Calculated properties

A hafnium–carbon defect pair (Hf_Al–C_N) in aluminum nitride (charge -1, spin 1/2, about Cs symmetry, nucleus: Al with 4 N at 1.90 to 1.94 Å, 2.95 Å from the atom with the most spin, mean of 2 alike) was studied in r2SCAN on HSE06 geometries (remark: the isotropic part lacks core polarization), where its isotropic component of the aluminum-27 hyperfine interaction equals 22.3 MHz and its ²⁷Al anisotropic hyperfine constant b (A∥ = a + 2b) equals 10.1 MHz.
A vacancy–gallium defect pair (V_O–Ga_Al) in θ-alumina (space group C2/m, #12) (charge -1, spin 1/2, on the Al site with 4 O at a mean 1.77 Å and the O site with 3 Al at a mean 1.79 Å, about C1 symmetry, nucleus: Al with 3 O at 1.81 to 1.88 Å and 1 Ga at 2.42 Å, 2.99 Å from the atom with the most spin) was studied in hybrid DFT (HSE06) (remark: the isotropic part lacks core polarization), where its isotropic component of the aluminum-27 hyperfine interaction equals 0.49 MHz and its ²⁷Al anisotropic hyperfine constant b (A∥ = a + 2b) equals 17.4 MHz.